TiTe3 (P21/m); optB86b-vdW; magnetization M: 0.00 μB/atom
Ag8In7TcTe8Se8 (C2); r2SCAN+rVV10; magnetization M: 0.00 μB/atom
Ag$_{8}$Bi$_{7}$VF$_{32}$ (No. 139); r2SCAN0 (remark: the magnetic order is undecided); magnetization M: 0.04 μB/atom
CaRu$_{6}$P$_{4}$ (No. 187); DFT (r2SCAN); magnetization M: 0.00 μB/atom
Ge (No. 96); hybrid DFT (HSE06); magnetization M: 0.00 μB/atom
AgAuTe4 (P2/c); DFT (r2SCAN); magnetization M: 0.00 μB/atom
CdInSbTe (No. 31); DFT (r2SCAN); magnetization M: 0.00 μB/atom
Y$_{16}$TiMo$_{15}$O$_{48}$ (No. 2); r2SCAN+U; magnetization M: 0.03 μB/atom
K2MgTe2 (Ibam); DFT (r2SCAN); magnetization M: 0.00 μB/atom
BaNi$_{4}$O$_{8}$ (No. 166); r2SCAN+U+rVV10; magnetization M: 0.00 μB/atom
Ba$_{4}$ZnSi$_{3}$ (No. 25); DFT (r2SCAN); magnetization M: 0.00 μB/atom
Ba12PtAu6 (R-3); DFT (r2SCAN); magnetization M: 0.00 μB/atom
KSrBi2 (P4/mmm); r2SCAN+rVV10; magnetization M: 0.00 μB/atom
Y$_{4}$SbTe$_{3}$ (No. 65); DFT (r2SCAN); magnetization M: 0.00 μB/atom
Ir$_{2}$VTe$_{2}$ (No. 55); r2SCAN+rVV10; magnetization M: 0.00 μB/atom
tetragonal Zn9Cu2Nd (I4_1/amd); DFT (r2SCAN) (remark: 4f moments left out); magnetization M: 0.00 μB/atom
Zr$_{3}$CuO (No. 63); r2SCAN+rVV10; magnetization M: 0.00 μB/atom
K2MgSiO4 (Pca21); hybrid DFT (HSE06); magnetization M: 0.00 μB/atom
TlAs (C2/m); r2SCAN+rVV10; magnetization M: 0.00 μB/atom
La$_{2}$Ni$_{4}$GeSb$_{3}$ (No. 115); DFT (r2SCAN); magnetization M: 0.00 μB/atom
cubic perovskite CsCdBr$_{3}$ (No. 221); r2SCAN+rVV10; magnetization M: 0.00 μB/atom
SrSiO$_{3}$ (No. 2); DFT (r2SCAN); magnetization M: 0.00 μB/atom
wurtzite AlSb; HSE06+D3; magnetization M: 0.00 μB/atom
CeCo2Zn (P63/mmc); DFT (r2SCAN); magnetization M: 0.00 μB/atom